Calculated properties

Task: estimate the HSE06-D3(BJ)//r2SCAN+rVV10 with a ωB97M-V cluster correction result for the etch step (*Si)2(*SiI)SiI + NH3(g) → (*Si)2(*SiI)Si(NH2) + HI(g) (NH3 replacing I) on dimerized Si(100)-(2×1) with one terminal Si-I bond per dimer atom (1.18 nm² slab model) (remark: not checked against measurements; includes the strain of a crowded layer).
Answer: ΔE_ads prior to reaction (< 0 when bound) -0.13 eV, reaction energy ΔE_r (free reactants → free products) 0.38 eV, energy of reaction from infinitely separated reactants to surface-bound products prior to desorption 0.13 eV and desorption energy E_des of the volatile product 0.25 eV

Q: What does r2SCAN+rVV10 give for the reaction O-In(NMe2)2* + NH3 → O-In(NH2)(NMe2)* + HNMe2 (co-reactant's ligand exchange; following O-H* + In(NMe2)3 → O-In(NMe2)2* + HNMe2; the grafted In is bonded to one O and one OH of the surface) on α-cristobalite SiO2(101) with 4.9 single silanols per nm² (1.63 nm² cell) (remark: not checked against measurements; the starting surface has a lower form)?
A: The ΔE_ads of the pre-reaction complex (negative when bound) is -0.89 eV, the reaction energy after byproduct desorption, relative to the separated reactants is 0.72 eV, the reaction energy from separated reactants to separated products at the most favorable site found is -0.01 eV, the net energy change for adsorption plus surface reaction, starting from separated reactants and excluding product desorption is -0.58 eV and the volatile by-product desorption energy is 1.30 eV.